trigonal K3FeOs2O9 (P-3m1); r²SCAN+U; Fermi-level DOS including spin-orbit effects: 0.30 per eV per atom
tetragonal UOTe (uranium oxytelluride) (P4/nmm); r2SCAN meta-GGA; Fermi-level DOS including spin-orbit effects: 0.17 per eV per atom
YHf4Ir5 (P4/mmm); r2SCAN meta-GGA; Fermi-level DOS including spin-orbit effects: 0.59 per eV per atom; atomization energy per atom with SOC: 6.97 eV per atom
monoclinic Mn2Au5 (C2/m); r2SCAN meta-GGA; Fermi-level DOS including spin-orbit effects: 0.25 per eV per atom
orthorhombic RaMgAs2 (Fmm2); r²SCAN+rVV10; Fermi-level DOS including spin-orbit effects: 0.06 per eV per atom
tetragonal Pt2FeGa (P4/mmm); r2SCAN meta-GGA; Fermi-level DOS including spin-orbit effects: 0.54 per eV per atom
orthorhombic Ta2WAu (Cmmm); r2SCAN meta-GGA; Fermi-level DOS including spin-orbit effects: 0.51 per eV per atom
Pd6Au2Ga (P42/mnm); r2SCAN meta-GGA; Fermi-level DOS including spin-orbit effects: 0.42 per eV per atom
tetragonal SrAgTe2S4 (I-42m); r2SCAN meta-GGA; Fermi-level DOS including spin-orbit effects: 0.23 per eV per atom
orthorhombic VWMo (Amm2); r2SCAN meta-GGA; Fermi-level DOS including spin-orbit effects: 0.43 per eV per atom
tetragonal La2Y2CSb2 (I4/mmm); r²SCAN+rVV10; Fermi-level DOS including spin-orbit effects: 0.82 per eV per atom
monoclinic MgAuZn3 (P2_1/m); r2SCAN meta-GGA; Fermi-level DOS including spin-orbit effects: 0.31 per eV per atom